Simulation summary

Q: What does a mean-field microkinetic model on r2SCAN+rVV10//rev-vdW-DF2 (worse than guessing on published processes) give for the thermal ALD process for NiSi2 with Ni(CO)4 as the first precursor and Si3H8 as the second reactant on Si-terminated NiSi2(111) (doses: 10 Pa for 2 s then 100 Pa for 10 s, with 5 s purges) (remark: this model missed its lab check; growth from the precursor alone may be false; the model has no sink for the precursor's carbon, so any that stays limits growth; no growth of NiSi2, with solid SiO2 favoured; that may be false, as this functional puts deposition too far uphill)?
A: The net per-cycle Ni growth at 100 °C is 0.00 atoms/nm² and the net per-cycle Si growth at 100 °C is 0.00 atoms/nm².

Q: What does a mean-field microkinetic model on r2SCAN+rVV10//rev-vdW-DF2 (worse than guessing on published processes) give for ABC-type thermal ALD of NiSi on NiSi(111) with mixed Ni/Si termination (A = Ni(tmeda)Cl2, B = SiHCl3, C = H2) (doses: 10 Pa for 2 s then 100 Pa for 10 s then 100 Pa for 10 s, with 5 s purges, tmeda: tetramethylethylenediamine) (remark: this model missed its lab check; growth from the precursor alone may be false; the model has no sink for the precursor's carbon, so any that stays limits growth; some by-products' volatility is assumed; the precursor may be bound too weakly, as this method favours another spin; self-limited growth, off the film's composition)?
A: The net per-cycle Ni growth at 200 °C is 0.22 atoms/nm², the net per-cycle Si growth at 200 °C is 0.11 atoms/nm², the net per-cycle Ni growth at 300 °C is 3.3 atoms/nm², the net per-cycle Si growth at 300 °C is 1.6 atoms/nm², the net per-cycle Ni growth at 400 °C is 4.0 atoms/nm² and the net per-cycle Si growth at 400 °C is 2.0 atoms/nm².